Crystal; Case; Functional; Remark; Ru-C separation at the saddle point for the dissociating bond [Å]; Magnitude of the imaginary vibrational wavenumber at the saddle point, slab kept rigid [cm⁻¹]; Bader charge on the adsorbate in the transition state (net) [e]; ZPE correction to Ea,fwd [eV]
the reaction Ru(cyclo[CH2CHCHCHCHCH])(CO)3* → Ru(CO)3* + cyclo[CH2CHCHCHCHCH]* on Al/Ru-terminated RuAl(110); -; rev-vdW-DF2; an earlier saddle may be higher; 3.15; 111; -1.55; 0.03
reaction Ru(cymene)(tmm)* → Ru(tmm)* + cymene* on Ru(0001) precovered with 1.9 tmm per nm²; 1.59 nm² cell, cymene: p-cymene, tmm: trimethylenemethane; rev-vdW-DF2; DFT didn't follow the whole path; 2.25; 103; 0.10; -0.05